| Formula | System | Functional | Remark | Result |
|---|---|---|---|---|
| gaseous Ir(iPr-amd)(CO) | name: carbonyl(N,N'-diisopropylacetamidinato)iridium | binary-encounter-Bethe (BEB) theory on Hartree-Fock orbitals with an ωB97M-V threshold | not checked against measurements; Hartree-Fock's electronic state may differ from DFT's | electron-impact ionization rate constant (Maxwellian EEDF, Te = 2 eV) 1.4e-15 m³/s; electron-impact ionization rate constant (Maxwellian EEDF, Te = 3 eV) 8.4e-15 m³/s; electron-impact ionization rate constant (Maxwellian EEDF, Te = 5 eV) 4.6e-14 m³/s; electron-impact ionization rate constant (Maxwellian EEDF, Te = 10 eV) 2.3e-13 m³/s |
| the reaction cyclo[C(CHC)CHCHCHCHCH]* → cyclo[C(CC)CHCHCHCHCH]* + H* on Ru(10-15) | - | RPBE//rev-vdW-DF2 | - | ETS − EIS, with the adsorbed reactant as initial state 0.95 eV |
| H-transfer step from adsorbed CHNH to the Mo(110) surface, CHNH* → HCN* + H* | - | rev-vdW-DF2 | this method missed its lab check | ETS − EIS, with the adsorbed reactant as initial state 1.07 eV |
| oxidation of the In–N bond in the InN cluster model InCl2(H2O)-NH2 by H2O2 in aqueous solution | 3 more waters included explicitly, 1 mol dm⁻³ etchant, oxidation proceeds stepwise | ωB97M-V/C-PCM//B3LYP-D4 | this method missed its lab check; probably too high, as this functional overestimates saddles with a long O-O bond; includes the metal's uptake of water; the metal may hold too few waters | Gibbs energy of the second transition state relative to the separated reactants (In-O forms, N-O forms, In-N breaks and O-O breaks, 25 °C) 123.3 kJ/mol |
| F/NH-terminated amorphous Si3N4 (4.3 F nm⁻², 4.3 NH nm⁻²) | reaction N-H* + MoCl5 → N-MoCl4* + HCl, 10 Pa gas pressure, 1.16 nm² cell | transition-state theory on rev-vdW-DF2//r2SCAN+rVV10 | this method missed its lab check on sticking probabilities; its edge-sharing tetrahedra may be unusually reactive; one patch of a glass that a learned potential made; the slab has a lower form | Arrhenius activation energy referenced to the adsorbed state at 250 °C 0.73 eV; base-10 logarithm of the unimolecular rate constant from the adsorbed state in s⁻¹ at 250 °C 6.0; log10 kr (reverse reaction, kr in s⁻¹) at 250 °C 4.4; log10 γ (γ = reaction probability per collision) at 250 °C -4.8 |
| amorphous HfO2 with 6.7 OH per nm² | reaction MoCl5 → MoCl4* + Cl* at a full inhibitor layer of acetylacetone (enol) (bound by Hacac + OH* → C5H7O2* + H2O; 3.3 per nm²), less one molecule per cell,, 1.19 nm² cell, gas at 10 Pa | transition-state theory on r2SCAN+rVV10 | not checked against measurements; from a constrained structure, not a true saddle; one patch of a glass that a learned potential made; other bonds change too; the product can fall back, so it assumes a further step that takes 1 s; the top may be a constrained point on the way into the layer; with estimated vibrations | log10 of the site-normalised net rate (s⁻¹) at 250 °C, parallel reactions not considered 1.3; log10 of the site-normalised net rate (s⁻¹) at 400 °C, parallel reactions not considered -0.6; log10 of the site-normalised net rate (s⁻¹) at 550 °C, parallel reactions not considered -3.0 |
| gas-phase reaction GaF → Ga + F | - | ωB97M-V//PBE0-D3(BJ) | not checked against measurements | bond dissociation enthalpy at 298 K 578.2 kJ/mol; Gibbs free energy of reaction at 298 K and 1 bar 549 kJ/mol; Gibbs free energy of reaction at 500 K and 1 bar 528 kJ/mol; Gibbs free energy of reaction at 700 K and 1 bar 506 kJ/mol |
| aqueous cleavage of the Si-As bond of SiH2(OH)-AsH2 (a cluster model of arsenic-doped silicon) by OH⁻ | extra explicit waters: 3, etchant: 1 M, mechanism: associative | PBE0-D3(BJ)/SMD//B3LYP-D4 | this method missed its lab check | Gibbs free energy barrier at 25 °C (largest rise from the reactants or any preceding minimum) 57.1 kJ/mol; log10 of the per-bond transition state theory rate in s⁻¹ at 25 °C in 1 M etchant 2.8 |
| the reaction CH2CH* → CH2* + CH* on Si-terminated C49-TiSi2(021) (axes a < c < b) | - | harmonic transition-state theory on RPBE//rev-vdW-DF2 | the barrier may be too low, as DFT didn't follow the whole path | base-10 logarithm of the forward reaction rate constant in s⁻¹ at 200 °C 3.1; base-10 logarithm of the forward reaction rate constant in s⁻¹ at 300 °C 4.8; base-10 logarithm of the forward reaction rate constant in s⁻¹ at 400 °C 6.0; log10 of the reverse rate constant in s⁻¹ at 300 °C, per site at unit coverages 2.1 |
| amorphous SiO2 of ordinary density, built by bond switching | one CO molecule | r2SCAN on r2SCAN+rVV10 geometries | not checked against measurements; the glass is a bond-switching model | ΔE_sol (free gas → lowest-energy site, negative if exothermic, median over 5 cells) -0.08 eV |
| decomposition of adsorbed CCHCHCHCCHCH2CO to adsorbed CH2CHCCHCHCHC and adsorbed CO on the Rh(111) surface | - | harmonic transition-state theory on optB88-vdW//rev-vdW-DF2 | the same calculation in rev-vdW-DF2 missed its lab check on barriers | base-10 logarithm of the forward reaction rate constant in s⁻¹ at 200 °C 4.7; base-10 logarithm of the forward reaction rate constant in s⁻¹ at 300 °C 6.2; base-10 logarithm of the forward reaction rate constant in s⁻¹ at 400 °C 7.3; log10 of the reverse rate constant in s⁻¹ at 300 °C, per site at unit coverages -2.6 |
| Ge-doped monoclinic Hf0.5Zr0.5O2 (P21/c) with 6.25% of cation sites doped and uncompensated O vacancies on 1.56% of O sites | cell and ions relaxed to zero stress, single Hf15Zr15Ge2O63 SQS cell | r2SCAN+rVV10 | not checked against measurements | direction-averaged clamped-strain static permittivity 18.4; average high-frequency dielectric constant ε∞ 4.76; minimum principal value of the static relative permittivity tensor at fixed strain 15.6; intermediate principal static dielectric constant at constant strain 18.9; largest principal static εr at constant strain 20.7 |